DFT results

orthorhombic GeF$_{2}$ in #19 by LDA => hole mass (harmonic mean over directions) 2.893 m_e
In2AlGaO6 in R-3, at 15 GPa by GLLB-SC => hole mass (harmonic mean over directions) 1.745 m_e
W4SSe6Te in Cm, -2.25% biaxial strain in the (100) plane by GFN1-xTB (tight binding) => hole mass (harmonic mean over directions) 0.802 m_e, energy relative to the unstrained cell 12.05 meV/atom, mean in-plane stress, positive in tension -4.825 GPa
hexagonal ordered W$_{0.75}$Mo$_{0.25}$S$_{2}$ in #187, external pressure of 1.5 GPa by r²SCAN => hole mass (harmonic mean over directions) 0.596 m_e
monoclinic Sn$_{2}$OF$_{2}$ in #12, biaxially strained by +1% in the (001) plane by r2SCAN+rVV10 (remark: doubtful: the k-points may have missed a band edge, or a crossing of bands) => hole mass (harmonic mean over directions) 0.992 m_e
half-Heusler LiMgP by revPBE => hole mass (harmonic mean over directions) 0.393 m_e
orthorhombic Sr$_{2}$OBr$_{2}$ in #65, with the lattice vectors of Sr$_{2}$OCl$_{2}$ by PBEsol => hole mass (harmonic mean over directions) 1.211 m_e
tetragonal BaPbHf$_{2}$O$_{6}$ in #123, strained +2.25% in shear between [110] and [001] by LDA (remark: doubtful) => hole mass (harmonic mean over directions) 1.492 m_e
orthorhombic ordered Sn$_{0.25}$Ge$_{0.5}$Si$_{0.25}$O$_{2}$ in #44, external pressure of 4 GPa by PBE => hole mass (harmonic mean over directions) 1.379 m_e
Cd4S3Te in Amm2, +3% biaxial strain in the (010) plane, other dimensions held by PBE (remark: doubtful: the gap is so narrow that the bands may be inverted) => hole mass (harmonic mean over directions) 0.160 m_e
trigonal Te, biaxially strained by +0.5% in the (0001) plane by PBE (remark: doubtful: the gap is so narrow that the bands may be inverted) => hole mass (harmonic mean over directions) 0.113 m_e [experiment: unstrained Te (P3121): hole mass = 0.19 m_e]
NaCrO2 in C2/m by PBEsol => hole mass (harmonic mean over directions) 2.327 m_e, largest spin moment on one atom 2.309 μB
monoclinic Sc$_{2}$O$_{3}$ in #12, [001] axis strained uniaxially by -2.4% by r²SCAN => hole mass (harmonic mean over directions) 2.584 m_e, energy relative to the unstrained cell 5.069 meV/atom, uniaxial stress, positive in tension -5.182 GPa
BaSrZr2O6 in P4/mmm, +2.4% uniaxial strain along [001], other dimensions held by r²SCAN (remark: doubtful) => hole mass (harmonic mean over directions) 1.331 m_e
tetragonal In$_{5}$AlAs$_{6}$ in #115, external pressure of 6 GPa by MS2 => hole mass (harmonic mean over directions) 0.120 m_e
LaSbO4 in Cmc21 by PBE (remark: doubtful) => hole mass (harmonic mean over directions) 2.931 m_e